An O atom (of a hydroxyl; neighbours Ga at 2.02 Å (which has 5 O), In at 2.18 Å (5 O); H at 1.002 Å; 1.0 Å from the defect) at interstitial H (charge -1; as a hydroxyl; nearest metals Ga at 2.5 Å, In at 2.6 Å, In at 2.9 Å, Ga at 2.9 Å and In at 3.0 Å) in low-density a-InGaZnO<sub>4</sub> model with ρ = 5.24 g·cm⁻³ was studied in HSE06 on r²SCAN geometries (remark: such values missed their lab check; a learned potential made the glass; metals trap two of the electrons, and in HSE06 such forms are almost never as stable as charge +1; includes a lasting rearrangement of the glass; the sign means little, as η is near 1), where its ¹⁷O C_Q equals 4.22 MHz and its EFG asymmetry parameter η equals 0.98.